We ran r2SCAN+rVV10 on the reaction Si(SiH3)4(g) + H* → Si(SiH3)3* + SiH4(g) (exchange with a surface group; the two bonds swap partners) at a surface Si atom on H/Si(111) (surface supercell of 1.15 nm²) and found that its d(Si–Si) at the TS (bond formed) is 3.87 Å, its R(Si-H) in the transition-state geometry, new bond is 1.59 Å, its TS bond length of the Si–Si bond that is cleaved is 3.26 Å, its transition-state interatomic distance of the Si–H bond broken in the reaction is 1.68 Å and its minimum possible magnitude of the imaginary frequency at the saddle point is 103 1/cm.